gallium(II) sulfide, 2D sheet, +1.2% biaxial strain in its plane by r2SCAN+D4 -> VBM depth below vacuum 6.35 eV
strontium magnesium tungstate (space group I4/m), -0.8% uniaxial strain along [001] by PBE (remark: doubtful) -> CBM effective mass 1.26 m₀
ZrTe2, sheet, on the lattice of TiTe2 by r²SCAN -> work function Φ 4.88 eV
Sb4Ga2Se6Te3, sheet by PBE+D3 -> computed energy gap 0.33 eV